Calculated properties

[optB88-vdW//rev-vdW-DF2] reaction Zr(CH3NCH2)(N(CH3)2)* → Zr(N(CH3)2)* + CH3NCH2* on Si-terminated ZrSi2(021) (axes c < a < b) (remark: this method puts whole depositions too far uphill): ΔEr (each adsorbed species calculated separately) = 0.10 eV
[r2SCAN+rVV10//rev-vdW-DF2] CH2CHCHCO adsorbed on Rh(111) (remark: the same calculation in rev-vdW-DF2 missed its lab check; the slab's lower magnetic state isn't used): chemisorption or physisorption energy (negative if bound) = -3.48 eV, ΔE_form with CH4, H2O and H2 gases as the energy reference = 3.70 eV
[r2SCAN+rVV10] (001) CuCl2, reaction Cu* + en(g) → Cu(en)* (en = ethylenediamine) at a top Cu atom (originally bonded to 4 Cl), 1.67 nm² surface cell (remark: not checked against measurements; a lower magnetic state may exist): reaction energy of the ligand uptake step = -0.99 eV
[PBEsol at r2SCAN's lattice] 4H-SiC, C-C pair (C_i–C_i), 4H polytype, charge 0, Cs symmetry, local vibrational mode: the highest of 7, shared by the defect's C and C: harmonic frequency ω = 1583 1/cm
[HISS] amorphous indium gallium zinc oxide (In:Ga:Zn = 1:1:4 in atomic ratio) with interstitial hydrogen, site average (remark: a learned potential made the glass; not checked against measurements; leaves out levels buried in the valence band, so may be too shallow; some of its traps are shallow in r2SCAN, and may ionise in a larger cell): filled Kohn-Sham defect level relative to the conduction band minimum (charge -1, as a hydroxyl beside two trapped electrons) = -1.34 eV
[r2SCAN + T-matrix and Boltzmann transport] Si-I, substitutional Pt impurity (PtSi), neutral, defect concentration 1 × 10²⁰ cm⁻³ (remark: this method missed its lab check; rough, as its electronic state depends on the k-points; rough, as an atom is too loosely held to be harmonic): phonon thermal conductivity at 300 K with the defect's mass mismatch but unchanged force constants = 58.9 W/mK, phonon thermal conductivity at 300 K with defect-induced force-constant changes but no mass difference = 41.6 W/mK
[rev-vdW-DF2] the reaction MoOCl3(g) + NH3(g) → Mo(s) + 1/2 N2(g) + 1/2 O2(g) + 3 HCl(g) (remark: this method missed its lab check, putting depositions too far uphill): reaction energy from total electronic energies = 3.69 eV, reaction free energy ΔG(T = 200 °C, pi = 1 bar for each gas) = 2.33 eV, reaction free energy ΔG(T = 300 °C, pi = 1 bar for each gas) = 2.11 eV, reaction free energy ΔG(T = 400 °C, pi = 1 bar for each gas) = 1.89 eV
[ωB97M-V without VV10//ωB97X-D3(BJ)] gaseous Al(MeCp)Me, name: methyl(methylcyclopentadienyl)aluminium: dipole moment μ = 1.20 D
[RPBE//rev-vdW-DF2] surface reaction H2* → 2 H* over the Al-terminated (110) plane of Al3Ta (remark: not checked against measurements): ΔEr (each adsorbed species calculated separately) = 0.28 eV
[transition-state theory with Eckart tunneling on CCSD(T)//ωB97X-D3(BJ)] gas-phase conversion of AlH(CH3)2 to Al(NH2NH)(CH3)2 via protonolysis by N2H4 with release of H2 (remark: the same calculation in ωB97M-V missed its lab check on rates): common logarithm of the high-pressure limiting rate coefficient in cm³ molecule⁻¹ s⁻¹ at 100 °C = -15.1, common logarithm of the high-pressure limiting rate coefficient in cm³ molecule⁻¹ s⁻¹ at 200 °C = -14.9, common logarithm of the high-pressure limiting rate coefficient in cm³ molecule⁻¹ s⁻¹ at 300 °C = -14.7, common logarithm of the high-pressure limiting rate coefficient in cm³ molecule⁻¹ s⁻¹ at 400 °C = -14.5
[ωB97X-D3(BJ)] gaseous GeHMeCl2⁻, doublet, anion of: dichloro(methyl)germane: angle subtended at Ge by Cl and H = 96 °
[transition-state theory on rev-vdW-DF2//r2SCAN+rVV10] amorphous SiO2 surface with an OH density of 4.1 nm⁻², reaction O-H* + MoF6 → O-MoF5* + HF at a full inhibitor layer of acetic acid (bound by AcOH + OH* → C2H3O2* + H2O; 3.4 per nm²), less one molecule per cell,, 1.45 nm² slab cell, gas phase at 10 Pa (remark: not checked against measurements; one patch of a glass that a learned potential made; the slab has a lower form; with estimated vibrations): log10 k_fwd (k_fwd in s⁻¹, adsorbed reactant) at 400 °C = 7.9
[ωB97M(2)//PBE0-D3(BJ)] gas-phase reaction Ru(CH2CHCHCH2)(CO)3 → Ru(CH2CHCHCH2)(CO)2 + CO (remark: the same calculation in ωB97M-V missed its lab check): enthalpy change for the reaction at 298 K = 174.8 kJ mol⁻¹
[rev-vdW-DF2] cyclo[CCCHCHCH] adsorbed on Al/Sc-terminated Al3Sc(111) precovered with 13.8 Al per nm², surface cell area 1.16 nm² (remark: the surface itself rearranges; an adsorbed state may be short-lived): net charge of the adsorbed species by Bader analysis = -2.29 e, change in work function due to adsorption = -0.36 eV, highest harmonic vibrational frequency of the adsorbate = 3126 1/cm
[r²SCAN] S on the Si site at the (011) twin boundary in C54 TiSi2, boundary solute density of one atom per 1.13 nm², a, b and c assigned from shortest to longest axis (remark: not checked against measurements): E_seg,min (from a substitutional site in bulk TiSi2, negative if bound) = 0.05 eV
[r2SCAN ΔSCF] bixbyite In2O3 in Ia-3, Ga-F pair (Ga_In–F_i), charge -1, on the In site with 6 O at 2.18 Å, atom: O with 1 Ga at 1.92 Å, 3 In at 2.18 to 2.37 Å and 1 F at 2.47 Å, 1.9 Å from the defect (remark: such values missed their lab check): ΔEB(O 1s) relative to the perfect crystal = -0.77 eV, initial-state O 1s binding-energy shift with respect to the pristine crystal = -0.87 eV, final-state relaxation contribution to the O 1s BE shift from the perfect-lattice value = 0.10 eV
[transition-state theory on r2SCAN+rVV10] bare (0001) face of ruthenium, MoCl5 adsorbed on a full inhibitor layer of acetic acid (bound by AcOH → C2H3O2* + ½ H2; 7.6 per nm²), 1.57 nm² slab cell, gas phase at 10 Pa (remark: not checked against measurements; each molecule is taken to wait as the bound ion; the adsorbed precursor is ionized, so this holds only at about one per cell; with estimated vibrations): log10 of the equilibrium site occupancy (fraction of sites) by the intact molecule at 400 °C, neglecting reactions = -1.4
[ωB97M-V//r2SCAN+rVV10] β-Si3N4(0001) with 6.0 OH and 6.0 NH per nm², carrying the product of Ru(dmbd)(CO)3 → Ru(dmbd)(CO)2* + CO, reaction Ru(dmbd)(CO)2* + H2 → Ru(dmbd)(CO)2(H2) (which leaves the surface), 1.50 nm² supercell (remark: not checked against measurements; the slab has a lower form): ΔE_rxn (separated reactants → adsorbed products) = -0.31 eV, reaction energy from the separated reactants to the separated products = 0.31 eV, desorption energy E_des of the gas-phase product = 0.63 eV
[HSE06] Rh8Zn5B4 in Cmmm, r2SCAN structure, axes c < a < b: ⟨vF⟩ = 7.19 ×10⁵ m/s
[RPBE//rev-vdW-DF2] c-[CH2CH2CH2CH2CH2CH2] adsorbed on RuAl(100) with Al termination (remark: the same calculation in rev-vdW-DF2 missed its lab check): chemisorption or physisorption energy (negative if bound) = 0.17 eV, formation energy (reference species: CH4(g), H2(g)) = 4.88 eV
[r2SCAN ΔSCF on r2SCAN+rVV10 geometries] hydroxylated monoclinic HfO2(-111) surface (2.3 terminal OH/nm², 2.3 bridging OH/nm²), C atom (in C12H14Hf; bonded to 3 H and C; 2.4 Å above the adsorbate-free surface's top heavy atom) of the adsorbed product of the step O-H* + O-Hf(MeCp)2(OMe)* → (O)2Hf(MeCp)2* + MeOH (earlier: Hf(MeCp)2Me(OMe) binds at O-H and loses Me as CH4), coverage 0.76 × 10¹⁴ cm⁻² (remark: its lab check passed, but had no case like this; the product may have lower forms): EB(C 1s) (adsorbate-free surface E_vac = 0, calibrated to one experimental line) = 290.17 eV
[r²SCAN] zinc blende GaAs, H-H pair (H_i–H_i), q = 0 (remark: such values missed their lab check; one k-point can split like atoms by about 0.3 eV): mean initial-state As 3d binding energy shift of 4 atoms at 2.8 Å from the defect centre, relative to the pristine crystal = -0.01 eV, mean initial-state As 3d binding energy shift of 2 atoms at 2.9 Å from the defect centre, relative to the pristine crystal = -0.03 eV
[HSE06-D3(BJ) on r2SCAN+rVV10 geometries] bilayer of α-In2Se3-type In2S3 (fourfold side down) in AbBcA AcCbA stacking, registry given bottom first, anions in caps (remark: not checked against measurements; a layer's own planes slip at some shifts, so it may keep its form only by symmetry; sensitive to the layer spacing, which this method didn't relax): energy relative to AbBcA BaAcB stacking = 134.83 meV per unit cell
[PBE0-D3(BJ)//ωB97X-D3(BJ)] SiH3N⁺ (rearranged structure) + SiH3⁻ ion-pair channel of electron collisions with NSi2H6 in the gas phase, parent molecule: disilylaminyl radical (remark: not checked against measurements): Eth (thermochemical, 0 K) = 9.65 eV